Calculated properties

α-cristobalite SiO2(101) surface with 4.9 single silanol groups per nm², band of the Si-O stretch of OH bonded to Si (mixed with the bend of OH bonded to Si; motion of the slab's own bonds; 2 modes per cell) at the reacting site after the step O-Mo(NMe2)3* → O-MoH(NMe2)2* + MeN=CH2 (earlier: Mo(NMe2)4 binds at O-H and loses NMe2 as HNMe2), simulation cell of 1.6 nm² | PBEsol (remark: such values missed their lab check in r2SCAN+rVV10; the product may have lower forms) | intensity-weighted average harmonic wavenumber: 896 cm-1